DFT-r2SCAN run on monoclinic hafnium oxide, Y–Sn defect pair (Y_Hf–Sn_Hf) finished: E(d = 4.54 Å) − E(nearest pair) for q = -1 (lowest found) = 0.07 eV
DFT-r2SCAN run on tolovkite (IrSbS), (110)-oriented surface, S-terminated, with Ir beneath, from the bulk band edges finished: ionization potential (IP) = 5.44 eV
DFT-r2SCAN run on Ba9Nb10O30 (space group P-1), (100) surface, ending in half a plane of O over BaNb2O2 finished: vacuum work function = 3.53 eV
r2SCAN+rVV10 with HSE06 band edges run on defect chalcopyrite zinc aluminum telluride, Al on the Zn site, Δμ at the growth limit of lowest defect ΔHf finished: formation energy with the Fermi level at midgap = 0.05 eV
DFT-HSE06 run on K2Cd(SeO3)2 (space group R-3m, rhombohedral), native Cd interstitial (remark: further charges may be stable) finished: transition level ε(+2/0) measured from the VBM = 3.26 eV, transition level ε(+2/0) measured down from the CBM = 2.21 eV
r2SCAN+rVV10 with HSE06 band edges run on Cu2HgGeTe2Se2 (space group C2), Hg vacancy finished: transition level ε(0/-1) measured from the VBM = 0.06 eV, transition level ε(0/-1) measured down from the CBM = 0.36 eV, transition level ε(-1/-2) measured from the VBM = 0.25 eV, transition level ε(-1/-2) measured down from the CBM = 0.17 eV
r2SCAN with HSE06 band edges run on silver selenite (space group P2_1/c, monoclinic), Ag-site vacancy, at (0.22, 0.75, 0.1) on a 4e lattice site (remark: further charges may be stable) finished: 300 K emission peak width (FWHM) for capture of a CBM electron by the 0 charge state = 0.49 eV
DFT-r2SCAN run on La3In4Ge (space group I4/mcm), dilute Au solute (remark: it replaces Ge) finished: ΔH_soln (at solute saturation) = 0.02 eV, change in volume on solute incorporation = 5.0 Å³ per solute atom
r2SCAN+rVV10 run on Zn0.743Cd0.257Se (space group F-43m, cubic), random alloy finished: formation energy from the elements = -0.79 eV atom⁻¹
DFT-r2SCAN run on W5Si3-type pentavanadium trisilicide, dilute Fe solute (remark: it replaces V) finished: ΔH_soln (at solute saturation) = 0.18 eV, change in volume on solute incorporation = -2.4 Å³ per solute atom, impurity magnetic moment = 2.1 μB
DFT-HSE06 run on 4H-silicon carbide, H–S defect pair (H_i–S_C) finished: E_bind (S_C^{••} + H_i′ ⇌ (S_C–H_i)^{•}, energy cost of separating the pair) = 1.69 eV
DFT-r2SCAN run on ScB4 (space group P4/mbm, tetragonal), (110)-oriented surface, B-terminated, with 2 B beneath and, on the other side, Sc2B2-terminated, with B beneath finished: mean specific surface energy = 2.59 J/m2, mean direction-averaged surface stress (tensile positive) = 0.2 N/m
DFT-HSE06 run on zirconia (space group P4_2/nmc, tetragonal), interstitial F diffusion, tetragonal, -1 charge state (remark: With this defect the whole of the smaller supercell can distort from the tetragonal structure, and fall in r2SCAN by 0.4 eV) finished: migration barrier in all three dimensions = 1.18 eV
r2SCAN with HSE06 band edges run on BaGeSi3O9 (space group P-6c2, hexagonal), native O interstitial (remark: further charges may be stable) finished: zero-phonon line energy E_ZPL for capture of an electron by the defect with charge -1 = 3.21 eV, reorganization energy for electron capture by the q = -1 defect = 2.25 eV
DFT-r2SCAN run on florenskyite (TiFeP), dilute Si solute (remark: it replaces P; with a chemical potential of -2.33 eV for the replaced atom) finished: solution energy referenced to the solute's elemental chemical potential = -1.40 eV
r2SCAN+rVV10 run on Co3Bi2S2 (space group C2/m, monoclinic) finished: volume per atom = 17.7 Å3/atom
PBE0 run on β-gallium oxide (space group C2/m, monoclinic), Ga–N defect pair (Ga_i–N_O) finished: transition level ε(+2/0) measured from the VBM = 4.54 eV
DFT-r2SCAN run on InGaAs2, interstitial Pt diffusion, ordered zinc-blende, +1 charge state, unpaired electrons: 1 (remark: The search reached its limit of time before it had tried every likely hop, so a lower path is likelier than usual) finished: Em (at least along [1 -1 0]) = 0.74 eV
r2SCAN+rVV10 run on La3Si3Cl2 (space group C2/m, monoclinic), (51-2)-oriented surface, terminated by Cl (out of SiCl), with Si (out of SiCl) and La2Si2Cl beneath finished: outward relaxation of surface Cl atoms relative to the slab center = -0.06 Å
r2SCAN+U run on MnV2TeO7 (space group P-1), neutral Te vacancy, Te-rich finished: defect formation enthalpy ΔHf = 1.84 eV
DFT-HSE06 run on MnCr2O4 (space group Fd-3m), (100) surface, ending in half a plane of Mn over 2 O, from the bulk band edges finished: electron affinity (EA) = 1.52 eV
r2SCAN with HSE06 band edges run on lithium boron nitride (space group P2_1/c, monoclinic), Ce-for-Li substitution, at (0.25, 0.52, 0.5) on a 4e lattice site (remark: further charges may be stable) finished: transition level ε(0/-2) measured from the VBM = 4.08 eV, transition level ε(0/-2) measured down from the CBM = 0.62 eV
DFT-r2SCAN run on Y5Cu2Te (space group I4/mcm, tetragonal), neutral Y-site vacancy, Y-rich growth conditions, 4c site at fractional coordinates (0, 0, 0) finished: defect formation enthalpy ΔHf = 1.10 eV
DFT-r2SCAN run on SrPd2As2 (space group I4/mmm, tetragonal), (101)-oriented surface, terminated by half a layer of Sr, with Pd beneath finished: vacuum work function = 2.52 eV
DFT-r2SCAN run on rutile germanium dioxide, vacancy–As defect pair (V_O–As_Ge) finished: metastable transition level ε(+3/+2) measured from the VBM = 0.62 eV, metastable transition level ε(+2/+1) measured from the VBM = 0.48 eV, metastable transition level ε(+1/0) measured from the VBM = 2.65 eV, metastable transition level ε(0/-1) measured from the VBM = 2.65 eV
DFT-r2SCAN run on niningerite (magnesium sulfide), (210)-oriented surface, MgS-terminated, with MgS beneath, from the bulk band edges finished: electron affinity (EA) = 2.28 eV
DFT-r2SCAN run on URhGa5 (space group P4/mmm, tetragonal), (112)-oriented surface, terminated by 2 Ga, with URhGa beneath finished: half the trace of the surface stress tensor (tensile positive) = 1.1 N/m
DFT-r2SCAN run on monoclinic silver(II) oxide finished: energy above the convex hull = 0.0 meV per atom, E_coh = 3.01 eV atom⁻¹, ρ_calc = 7.60 g cm⁻³; vs experiment: density = 7.44 g/cm³ (298 K)
r2SCAN+rVV10 run on La3Se4 (space group I-43d, cubic), (100)-oriented surface, terminated by half a layer of Se, with La beneath and, on the other side, terminated by half a layer of Se, with 2 La beneath finished: mean specific surface energy = 0.82 J/m2, mean direction-averaged surface stress (tensile positive) = 0.5 N/m
DFT-r2SCAN run on BaYLaPdO5 (space group P4/mbm, tetragonal), random alloy finished: volume per atom = 14.8 Å3/atom
DFT-r2SCAN run on Ga8BiAs7 (space group F-43m, cubic), (110)-oriented surface, Ga-terminated, with Ga2As4 beneath, from the bulk band edges finished: ionization potential (IP) = 4.80 eV
DFT-HSE06 run on MgZn3S4 (space group I-42m, tetragonal), (001)-oriented surface, terminated by half a layer of Zn, with 2 S beneath, from the bulk band edges finished: ionization potential (IP) = 6.51 eV